First-principles data

Crystal  System  Functional  Result
CH3C(C)CHC(C)CH on Ru(0001)  -  rev-vdW-DF2  q_ads (Bader) -1.30 e; ΔWF on adsorption, 1.02 nm² per adsorbate -0.66 eV; wavenumber of the stiffest harmonic adsorbate mode 3024 cm⁻¹
Mo(NMe2)4 adsorbed on Mo(110), with half a layer of O in threefold hollows (2×1)  undissociated, 0.89 molecules/nm²  r2SCAN+rVV10  adsorbate net charge from Bader analysis 0.54 e; adsorbate-induced work-function shift, Δφ -2.15 eV; absolute value of the Hirshfeld magnetic moment on the adsorbate 1.27 μ_B